## reaction Si(CH3)3(OC(CF3)(CHC(CF3)(O)))* → hfac* + Si(CH3)3* on Ir(111), hfac: hexafluoroacetylacetonate
r²SCAN+rVV10//rev-vdW-DF2 results
remark: not checked against measurements
surface reaction energy ΔE, each adsorbate in its own cell: -0.03 eV

## bare TiN(100) surface, reaction iPrOH → OiPr* + H* (by O-H scission, with the H going to the surface's N; iPrOH = isopropanol), 1.16 nm² cell
r²SCAN+rVV10 results
remark: not checked against measurements; its electronic state is in doubt
reaction energy from the separated reactants to the adsorbed products: -0.88 eV

## reaction Ir(EtCp)(cod)* → Ir(EtCp)* + cod* on Al/Ir-terminated IrAl(110), cod: 1,5-cyclooctadiene
RPBE//rev-vdW-DF2 results
remark: this method puts whole depositions too far uphill
surface reaction energy ΔE, each adsorbate in its own cell: -0.96 eV

## amorphous Al2O3 with 7.2 OH per nm², reaction SiHCl3 → SiHCl2* + Cl*, 1.11 nm² cell
ωB97M-V//r²SCAN+rVV10 results
remark: not checked against measurements; a product has no bond to the surface, and might desorb; one patch of a glass that a learned potential made; other bonds change too; the slab has a lower form
reaction energy from the separated reactants to the adsorbed products: -1.23 eV